- Al₃In₂GaN₆ [P1]: DFT (PBE) static dielectric constant 10.9
- hafnium tetrachloride [P2/c]: PBE+D3(BJ) static dielectric constant 5.6
- Sr₂ZrTiO₆ [P4mm]: DFT (PBE) static dielectric constant 59.8
- silver iodate [P6₃]: DFT (PBE) static dielectric constant 8.8
- potassium triselenide [Cmc2₁]: r2SCAN+D3(BJ) (remark: doubtful) static dielectric constant 8.6
- TiGeO₄ [Cmmm]: r2SCAN meta-GGA static dielectric constant 56.1
- Ti₃SiC₄ [P4̄3m]: DFT (PBEsol) (remark: doubtful: the k-mesh, or the interpolation on it, may be too coarse) static dielectric constant 24.8
- Cd₄Se₃S [P4̄3m]: DFT (PBEsol) (remark: doubtful) static dielectric constant 12.4
- vacancy-ordered double perovskite rubidium hexachlorostannate: DFT (PBEsol) static dielectric constant 7.6
- Sr₂CaMgF₈ [I4/mmm]: DFT (PBEsol) static dielectric constant 13.1
- Sc₄InN₅ [I4/m]: DFT (PBE) static dielectric constant 47.2
- MgCdZnO3 [P3m1]: DFT (PBE) (remark: doubtful) static dielectric constant 20.5
- Na₃In₂CoO₆ [C2/m]: DFT (PBEsol) (remark: doubtful) static dielectric constant 11.5
- K₄CdAsP [R3m]: DFT (PBEsol) (remark: doubtful) static dielectric constant 8.6
- Sn₃ZnO₄ [Pmm2]: PBE+D3(BJ) static dielectric constant 16.5
- Ti₃F₆Br₅Cl [C2]: PBE+D3(BJ) (remark: doubtful) static dielectric constant 16.1
- Ga₂PSb [I4̄2d]: r2SCAN+D3(BJ)-ATM static dielectric constant 13.8
- AlInN2 [R3m]: r2SCAN meta-GGA (remark: doubtful) static dielectric constant 10.2
- LaSi₂TaO₈ [I4̄m2]: DFT (PBEsol) static dielectric constant 14.9
- Ba3NBi [P63/mmc]: r2SCAN meta-GGA (remark: doubtful) static dielectric constant 34.4
- CdZn3Se4 [P-43m]: DFT (PBE) (remark: doubtful) static dielectric constant 11.6
- rock-salt SrS [Fm-3m]: DFT (PBE) static dielectric constant 11.9; vs expt.: static permittivity 9.4
- Y₂ScAlO₆ [R3]: DFT (PBEsol) static dielectric constant 16.7
- Mg2SnSiN4 [Pc]: r2SCAN meta-GGA static dielectric constant 9.1